DFT results

Calculations on TaNbNi3 (P4mm) (1 + 1 superlattice) with r2SCAN yield a mass per unit volume of 11.06 g/cm³, an avg. NN distance rNN of 2.580 Å, a cell parameter a of 3.152 Å, a unit-cell edge length c of 13.60 Å, a mean bond length at the Ta site for 10-fold coordination of 2.675 Å and a mean bond length at the Nb site for 10-fold coordination of 2.678 Å. Calculations on orthorhombic IrTiHf (Imma) with r2SCAN yield a mass per unit volume of 13.51 g/cm³, an avg. NN distance rNN of 2.717 Å, a cell parameter a of 5.309 Å, a b-axis length of 5.467 Å, a unit-cell edge length c of 7.091 Å and a mean bond length at the Hf site for 16-fold coordination of 3.122 Å. Calculations on cubic Co2Ta (Fd-3m) with PBEsol yield a mass per unit volume of 13.54 g/cm³, an avg. NN distance rNN of 2.484 Å, a cell parameter a of 6.643 Å and a mean bond length at the Co site for 6-fold coordination of 2.349 Å. Measurements on it find a = 6.761 Å (C15, 298 K). Measurements on Co2Ta (α, MgZn2 type, P63/mmc) find a density of 12.73 g/cm³ (X-ray density, X-ray diffraction). Calculations on orthorhombic PbSnAuSr (Amm2) (superlattice with a 1 + 1 repeat) with r2SCAN yield a mass per unit volume of 8.677 g/cm³, an avg. NN distance rNN of 2.973 Å, a cell parameter a of 4.794 Å, a b-axis length of 4.759 Å, a unit-cell edge length c of 20.48 Å and a mean bond length at the Sn site for 3-fold coordination of 2.842 Å.